crystal, symmetry, case, functional, remark, result
TiCoGe, P-62m, -, TM, -, net magnetization 0.11 Bohr magnetons per atom
C26H26S2, No. 2, at p = 3 GPa, mTASK, doubtful, hole effective mass (harmonic mean over directions) 1.320 m₀
GeSb4Se7, P-3m1, -, r2SCAN+rVV10, -, cell length a 4.019 Å; c lattice constant 22.54 Å; mass per unit volume 5.860 g/cm^3; mean NN distance 2.812 Å; smallest first-neighbour distance of selenium 2.788 Å; longest center-to-vertex distance in the Se coordination polyhedron 2.998 Å
Cu2ZnZrSSe3, No. 1, -, PET-MAD-S 1.6 (machine-learned potential), -, "Voigt–Reuss–Hill shear modulus 16.99 GPa; Hill-averaged Young's modulus 47.01 GPa; Poisson's ratio (Hill) 0.383; polycrystalline P-wave velocity 4.166 km s⁻¹; speed of sound (shear waves, polycrystal) 1.812 km s⁻¹; θ_D from the mean sound velocity 216.9 K"